{"formula": "copper silicide CuSi", "sg": "Immm", "case": "dilute Sn dopant", "xc": "r2SCAN", "ΔH_sol(Sn on Si site) [eV]": 0.80, "enthalpy of solution of Sn substituting for Si at the solubility limit [eV]": 0.80, "misfit volume of substitutional tin on the silicon sublattice [Å^3]": 11.1}